Simulation summary

With r²SCAN on HSE06 geometries, we obtain for a substitutional fluorine impurity at the oxygen site paired with a vacancy on the indium sublattice (F_O–V_In) in bixbyite In2O3 [Ia-3] (charge -1, spin 1/2, on the In site with 6 O at a mean 2.19 Å, about C1 symmetry, nucleus: In with 6 O at 2.05 to 2.28 Å, 2.28 Å from the atom with the most spin) (remark: this charge is never the stable one; the sign means little, as η is near 1) a quadrupole coupling eQVzz/h of ¹¹⁵In of -186 MHz.
With HSE, we obtain for a substitutional fluorine impurity at the oxygen site paired with a substitutional nitrogen impurity at the oxygen site (F_O–N_O) in InGaZnO4 [P2/m] (Ga and Zn ordered in rows, charge +1, spin 1/2, on the O site with 2 Ga and 2 Zn at a mean 2.03 Å and the O site with 3 In and 1 Zn at a mean 2.12 Å, about Cs symmetry, nucleus: In with 5 O at 2.10 to 2.20 Å and 1 F at 2.30 Å, 3.3 Å from the atom with the most spin) a quadrupole coupling eQVzz/h of ¹¹⁵In of 183 MHz, a field-gradient asymmetry η of 0.05, a net spin on the atom (in its Voronoi cell) of -0.001 electrons, a net s spin on the atom (in its PAW sphere) of -0.001 electrons and a net p spin on the atom (in its PAW sphere) of -0.001 electrons.